[DFT-HSE06] SnAlZr₆ (P4/mmm): density of states within about 0.2 eV of the Fermi level = 0.621 states/eV per atom
[BEEF-vdW] BaScAu2Ga2 (P-3m1): density of states within about 0.2 eV of the Fermi level = 0.610 states/eV per atom
[optB88-vdW] IrMo₃Zr₂ (R3̄m), applied [112̄0]–[11̄00] shear of +3%: density of states within about 0.2 eV of the Fermi level = 0.801 states/eV per atom, energy relative to the unstrained cell = 3.077 meV/atom, shear stress = 1.780 GPa
[r2SCAN-L] AlPt₃ (Pm3̄m), (110) plane strained biaxially by -1.6%: density of states within about 0.2 eV of the Fermi level = 0.696 states/eV per atom, mean Fermi velocity = 3.876 10⁵ m/s, energy relative to the unstrained cell = 9.483 meV/atom, mean in-plane stress, positive in tension = -6.031 GPa
[DFT-HSE06] VRu2Si (P4/mmm): density of states within about 0.2 eV of the Fermi level = 0.550 states/eV per atom, mean Fermi velocity = 4.378 10⁵ m/s
[vdW-DF-cx] ZnIr₂Sr (R3̄m): density of states within about 0.2 eV of the Fermi level = 0.820 states/eV per atom, mean Fermi velocity = 2.533 10⁵ m/s
[rev-vdW-DF2] LaCd3Al2 (P6/mmm): density of states within about 0.2 eV of the Fermi level = 0.544 states/eV per atom, shear modulus (Hill average) = 25.57 GPa, Young's modulus (Hill average) = 66.90 GPa, elastic constant C11 = 89.38 GPa, elastic constant C12 = 43.16 GPa, elastic constant C13 = 38.11 GPa
[WC] Mo₄W₃Ta (Pmmm), using the TaNb₃Mo₄ cell parameters: density of states within about 0.2 eV of the Fermi level = 0.542 states/eV per atom
[DFT (LDA)] In₂AgNiPd (P3m1), 8 GPa: density of states within about 0.2 eV of the Fermi level = 0.489 states/eV per atom
[MS-B86bl] InCu₂ (Cmcm), 8 GPa: density of states within about 0.2 eV of the Fermi level = 0.263 states/eV per atom
[DFT-HSE06] Pd2Ni3Sn2 (R-3m): density of states within about 0.2 eV of the Fermi level = 0.404 states/eV per atom
[MGGAC] InAu₂Cu (P4/mmm), using the PdAu₂In cell parameters: density of states within about 0.2 eV of the Fermi level = 0.290 states/eV per atom, mean Fermi velocity = 12.33 10⁵ m/s
[DFT-PBEsol] Zr₂CSb (P6₃/mmc): density of states within about 0.2 eV of the Fermi level = 0.509 states/eV per atom
[r2SCAN+SOC] Na2TiCrS4 (P2/m): density of states within about 0.2 eV of the Fermi level = 0.358 states/eV per atom, largest spin moment on one atom = 3.194 μB, largest orbital moment on one atom, in size = 0.019 μB
[rVV10] hexagonal Sb₂Te, (101̄0) plane strained biaxially by +1.5%: density of states within about 0.2 eV of the Fermi level = 0.069 states/eV per atom, energy relative to the unstrained cell = 2.490 meV/atom, mean in-plane stress, positive in tension = 0.758 GPa
[DFT-HSE06] ordered Ta₀.₅Nb₀.₅GeSi (C2/m): density of states within about 0.2 eV of the Fermi level = 0.239 states/eV per atom